Crystal; Case; Theory; Remark; Result
a-GaZnO (Ga:Zn = 1:5); "O atom (neighbours Zn at 1.77 Å (which has 2 O), Zn at 1.91 Å (4 O), Zn at 1.92 Å (4 O); 3.07 Å from the defect) at an O vacancy (charge +2; the missing O was bonded to 1 Ga and 2 Zn; nearest metals Ga at 1.8 Å, Zn at 2.1 Å, Zn at 2.5 Å, Zn at 3.2 Å and Zn at 3.6 Å), broadening of 1 eV, energy axis shifted so the ZnO peak matches experiment"; r²SCAN with half a core hole; "not checked against measurements; a learned potential made the glass"; "O K-edge absorption cross section at the 1st of 3 peaks 0.89 Mb; σ_abs at O K-edge peak 2 of 3 0.98 Mb; absolute height of the 3rd of 3 oxygen K-edge absorption peaks 0.62 Mb"
amorphous Ga-Zn oxide (Ga:Zn = 1:1); O atom (of those within 4 Å) whose 1s level changes most at interstitial H (charge -1); HSE06 on r²SCAN geometries; "such values missed their lab check; a learned potential made the glass; some sites aren't minima in HSE06; some sites include a lasting rearrangement of the glass; most sites probably have a lower form"; "average absolute ¹⁷O quadrupole coupling constant C_Q for 34 sites 4.04 MHz; min abs(C_Q) of ¹⁷O over 34 sites 1.79 MHz; ¹⁷O NMR quadrupolar coupling magnitude abs(C_Q), highest of 34 sites 5.84 MHz; ¹⁷O C_Q magnitude std. dev. (1σ, 34 sites) 1.10 MHz; mean magnitude of the ¹⁷O quadrupolar coupling constant C_Q over the 9 sites coordinated by 2 Ga and 1 Zn 4.94 MHz; mean magnitude of the ¹⁷O quadrupolar coupling constant C_Q over the 6 sites coordinated by 2 Ga and 2 Zn 3.15 MHz"
Br-doped InGaZnO4 (R3m, 6.25% of O sites substituted, 3.1×10²¹ cm⁻³); crystal with Ga and Zn in separate layers, periodic array of neutral dopants, site beside 1 Ga and 3 Zn, at the undoped r2SCAN lattice, site symmetry 3m; DFT-r2SCAN; "not checked against measurements; the structure may be peculiar to so small a cell"; "c-axis strain ε_c for an unconstrained cell 3.992 %; strain normal to the c axis if the cell were allowed to relax 0.992 %; doping-induced linear strain coefficient β (ε = βN) 6.50 Å3; calculated bandgap variation arising from impurity-induced lattice strain alone -0.281 eV"
the aqueous cleavage of the Si-N bond of Si(OH)3-NHSiH3 (a cluster model of silicon nitride) by F⁻; 2 further explicit waters, etchant at 1 mol/L, associative path; ωB97M-V/SMD//B3LYP-D4; "this method missed its lab check; the change with temperature is unreliable; ωB97M-V's Si-N barriers are far below those from measured etch rates"; "ΔG‡(80 °C, largest rise from reactants or any earlier minimum) 61.2 kJ/mol; log10 of the pseudo-first-order Eyring rate constant per bond in s⁻¹ at 80 °C and 1 mol/L etchant 3.8"
amorphous InGaZnO4 (cooled at 270 K/ps); "O atom (bonded to 1 In and 2 Ga; 3.00 Å from the defect) at interstitial H (charge +1; as a hydroxyl; nearest metals Ga at 2.4 Å, Zn at 2.5 Å, Ga at 3.2 Å, Ga at 3.3 Å and In at 3.4 Å)"; HSE06 on r²SCAN geometries; "such values missed their lab check; a learned potential made the glass"; ¹⁷O QCC (C_Q) 5.85 MHz
*MoCl4 → *MoCl3 + *Cl on NH*-precovered Mo(321), 12.6 NH* nm⁻²; slab area 1.11 × 10⁻¹⁴ cm² per cell; RPBE//rev-vdW-DF2; -; TS energy shift, covered minus clean surface, gas-referenced 1.99 eV
0.25 ML O(hcp)/Ru(0001)-(2×2); "C atom (bonded to 2 H, N and C; C-N 1.46 Å, C-C 1.53 Å; one of 3 alike) of intact adsorbed Hf(NEtMe)4, θ = 0.57 nm⁻²"; PBEsol ΔSCF on r²SCAN+rVV10 geometries; "not checked against measurements; the hole is probably overscreened in this small cell; a charge-transfer final state, so the main line may lie higher"; core-level C 1s binding-energy shift (relative to C bonded to 2 H, N and C in gaseous Hf(NEtMe)4, after adding the adsorbate-free surface's work function) 0.53 eV
reaction SiCl* + H* → HCl* + Si* on Ni/Si-terminated NiSi(010) (axes b < a < c); -; r²SCAN+rVV10//rev-vdW-DF2; "the same calculation in rev-vdW-DF2 missed its lab check; only an estimate, as no saddle converged; the top lies below the separated reactants or products"; activation barrier from reactants adsorbed at infinite separation 1.58 eV